First-principles data

Within vdW-DF3-opt2, Hf2RhNiCu2Al2 (P-4m2) is found to have a density of states N(E) averaged over approximately E_F ± 0.4 eV of 0.520 states/eV per atom.
Hafnium on the scandium site in orthorhombic ScZnGaAl (No. 47) (1 in 8) was studied in r²SCAN, where its unit cell dimension a equals 4.017 Å, its b lattice parameter equals 4.026 Å, its c-axis lattice parameter equals 4.083 Å, its avg. dopant–NN distance (12 neighbors) equals 2.860 Å and its change in average atomic volume equals -0.351 %.
MgY2CoC (P4/mmm) was studied in r²SCAN, where its density of states N(E) averaged over approximately E_F ± 0.4 eV equals 0.546 states/eV per atom.
Within BEEF-vdW, a neutral Se vacancy (site 3 of 4) in Hf3TiSe8 (P-3m1) (36-atom cell, from the pure elements) (remark: doubtful: it includes the strain energy of another functional's geometry) is found to have an E_form of 1.66 eV.
Within r²SCAN, a (112̄0)-oriented surface of hexagonal Sc₂SnN (No. 194) (8.2 Å film) is found to have a workfunction of 3.24 eV.
Gallium on the zinc site in orthorhombic Mg₃ZnO₄ (No. 44) (1 in 4) was studied in r2SCAN-L, where its computed width of the largest electronic gap close to E_F equals 2.332 eV and its computed gap between the highest occupied and lowest unoccupied levels equals 0.000 eV.
Within PET-OMat-S (machine-learned potential), CaYS2 (C2/m) is found to have a modulus of rigidity (Hill average) of 45.62 GPa, an E_VRH of 112.8 GPa, an elastic tensor component C11 of 129.1 GPa, an elastic tensor component C12 of 35.73 GPa, an elastic tensor component C13 of 49.31 GPa and an elastic tensor component C33 of 114.8 GPa.
Within HSE06, neutral vanadium on the ruthenium site in tetragonal TaVMoRu (No. 99) (32-atom cell, from the pure elements) (remark: doubtful: it includes the strain energy of another functional's geometry) is found to have an E_form of 1.02 eV.